{"compound": "diamond cubic Si", "space_group": "#227", "system": "pair made of a substitutional Zn impurity and a substitutional Te impurity (Zn(Si)–Te(Si)), charge +1, spin 1/2, about Cs symmetry, nucleus: Si with 1 Zn at 2.32 Å and 3 Si at 2.34 Å, 4.04 Å from the atom with the most spin", "method": "DD-PBE0 on HSE06 geometries", "remark": "probably depends on the cell's size", "spin-up minus spin-down electron count in the atom's Voronoi cell [electrons]": 0.007}